{"compound": "CdPbP14", "space_group": "Pnma", "system": "H_i", "method": "the study of a defect (r2SCAN, against HSE06's band edges)", "defect's formation energy in mid-gap, under the growth that favours it [eV]": 1.35, "formation energy of interstitial H⁺ at the valence-band top [eV]": 0.30}
{"compound": "ZnGa2ZrN4", "space_group": "R3m", "method": "r²SCAN", "mean electron mass [electron masses]": 0.92}
{"compound": "Ba3YTe2Se3", "space_group": "P6_3/mcm", "system": "(11-20) surface", "method": "r2SCAN+rVV10", "work function [eV]": 2.69}
{"compound": "SmMg2Si2", "space_group": "P4/mmm", "method": "r²SCAN", "density [g/cm³]": 4.12, "energy above competing phases [meV/atom]": 13, "states at Fermi level [per eV per atom]": 0.29}
{"compound": "vacancy-ordered double perovskite potassium hexachloropalladate(IV)", "space_group": "Fm-3m", "method": "HSE06+D3", "calculated band gap [eV]": 2.26}
{"compound": "NdNiSn2", "space_group": "Cmcm", "system": "(131) surface", "method": "PET-MAD", "transition-state energy for splitting H2 by a learned potential, which relaxed the structures [eV]": -0.22, "adsorption energy of whole H2 by a learned potential, which relaxed the structures [eV]": -0.41, "energy of H2's fragments side by side by a learned potential, which relaxed the structures [eV]": -0.58}
{"compound": "SiO2 zeolite of ITW topology containing 0 NH bridges", "method": "PBE-D4", "stiffness under even strain [GPa]": 12.1, "static permittivity": 3.41, "density [g/cm³]": 1.87}
{"compound": "Li2CaO2", "space_group": "P-3m1", "method": "r²SCAN", "electronic permittivity by r2SCAN": 3.13}